Computed values

Compound  Space group  Method  Result
ordered Ta<sub>5</sub>Se<sub>0.5</sub>S<sub>1.5</sub>  P4mm, tetragonal  r2SCAN+rVV10  zz component of the Se electric-field-gradient tensor in its principal axis system 8.00 ×10²¹ V/m²; electric field gradient asymmetry η at the selenium nucleus 0.00
Ti4MnN2  Cmcm  DFT-r2SCAN  n(Ti 3d) per atom summed over filled states 2.8; Ti 3d-band center vs. E<sub>F</sub> (occupied states) -2.22 eV; n(Mn 3d) per atom summed over filled states 5.8; Mn 3d-band center vs. E<sub>F</sub> (occupied states) -2.03 eV; n(N 2p) per atom summed over filled states 4.2; N 2p-band center vs. E<sub>F</sub> (occupied states) -5.04 eV
SrRh6SiBi3  P-6m2  DFT-r2SCAN  zz component of the Sr electric-field-gradient tensor in its principal axis system -0.62 ×10²¹ V/m²; electric field gradient asymmetry η at the strontium nucleus 0.00; magnitude of the Sr quadrupole coupling constant 4.56 MHz; highest pure quadrupole resonance frequency of strontium 0.760 MHz; zz component of the Si electric-field-gradient tensor in its principal axis system 0.25 ×10²¹ V/m²; electric field gradient asymmetry η at the silicon nucleus 0.00
Ti2IrAu  P4/mmm  DFT-r2SCAN  L* value 76; CIELAB red-green coordinate a* 0.00; CIELAB b* 2; CIELAB chroma C* 2
CaLaPd<sub>4</sub>In<sub>2</sub>  P-6m2, hexagonal  DFT-r2SCAN  real part of the dielectric constant at a wavelength of 633 nm -6.8; optical dielectric constant (imaginary part, 633 nm) 9.0
Sc5Co4Si10  P4/mbm  DFT-r2SCAN  ρλ figure of merit along the worst transport axis 45.5 ×10⁻¹⁶ Ω m²
ordered Ca<sub>3</sub>BiAs<sub>0.5</sub>P<sub>0.5</sub>  P2<sub>1</sub>/c, monoclinic  DFT-HSE06  calculated E<sub>g</sub>^dir 1.37 eV; calculated band gap with SOC 1.05 eV; calculated direct band gap with SOC 1.05 eV
LaScAgZn  F-43m, cubic  DFT-r2SCAN  ratio of absorption cross-section to particle volume for a small sphere suspended in water at wavelengths of 400 to 700 nm 21 μm²/μm³; ratio of absorption cross-section to particle volume for a small sphere suspended in water at wavelengths of 700 to 1350 nm 6.6 μm²/μm³